cubic potassium antimonide [#225] / SCAN / lowest optical phonon frequency at Γ (imaginary shown as negative): 59.27 cm⁻¹
beta′-NbRu / SevenNet-0 (machine-learned potential) / lowest optical phonon frequency at Γ (imaginary shown as negative): -38.15 cm⁻¹
rhombohedral ordered AlP0.5Sb0.5 [#160], shear strain of +1.2% between the [1-100] and [11-20] directions / SevenNet-l3i5+D3(BJ) (machine-learned potential) / lowest optical phonon frequency at Γ (imaginary shown as negative): 78.89 cm⁻¹
TiS [P63/mmc] / PBEsol / lowest optical phonon frequency at Γ (imaginary shown as negative): 255.7 cm⁻¹
LuScO2Br2 [P4mm], -2.4% biaxial strain in the (001) plane / PBE+D3(BJ) / lowest optical phonon frequency at Γ (imaginary shown as negative): 52.02 cm⁻¹ / orientationally averaged electronic relative permittivity εr,∞: 4.550 / directionally averaged long-wavelength refractive index: 2.133 / double refraction (ne − no): -0.212
rhombohedral lutetium scandate [#160], uniaxial [0001] strain of +3%, laterally clamped / PBEsol / lowest optical phonon frequency at Γ (imaginary shown as negative): 114.0 cm⁻¹
trigonal ordered Ge0.75Sn0.25 [#156] / r²SCAN / lowest optical phonon frequency at Γ (imaginary shown as negative): 47.71 cm⁻¹
tetragonal cadmium gallate [#82] / MACE-MPA-0 (machine-learned potential) / lowest optical phonon frequency at Γ (imaginary shown as negative): 95.01 cm⁻¹
PtAg2Cu3 [Cm] / PET-OMAD-S (machine-learned potential) / lowest optical phonon frequency at Γ (imaginary shown as negative): 65.16 cm⁻¹
orthorhombic ordered RbTa0.5Nb0.5O3 [#25] / SevenNet-l3i5 (machine-learned potential) / lowest optical phonon frequency at Γ (imaginary shown as negative): 69.24 cm⁻¹
orthorhombic TiSnSi2O8 [#47] / PBEsol / lowest optical phonon frequency at Γ (imaginary shown as negative): 17.24 cm⁻¹ / orientationally averaged electronic relative permittivity εr,∞: 4.810 / directionally averaged long-wavelength refractive index: 2.193
tetragonal tungsten disulfide [#136] / LDA / lowest optical phonon frequency at Γ (imaginary shown as negative): -70.86 cm⁻¹
orthorhombic tin monoxide [#31] / PBE+D3(BJ) / lowest optical phonon frequency at Γ (imaginary shown as negative): 95.77 cm⁻¹ / orientationally averaged electronic relative permittivity εr,∞: 7.470 / directionally averaged long-wavelength refractive index: 2.733; vs measured: SnO (P4/nmm): refractive index 2.78 (at 589 nm)
monoclinic W5Mo2C7 [#8] / PET-OMAD-S (machine-learned potential) / lowest optical phonon frequency at Γ (imaginary shown as negative): 95.24 cm⁻¹
tetragonal CsIn4Se3 [#123] / PET-OMAD-S (machine-learned potential) / lowest optical phonon frequency at Γ (imaginary shown as negative): -43.43 cm⁻¹
SiGe [P63mc], -4.5% biaxial strain in the (0001) plane / PET-OMat-S (machine-learned potential) / lowest optical phonon frequency at Γ (imaginary shown as negative): 51.20 cm⁻¹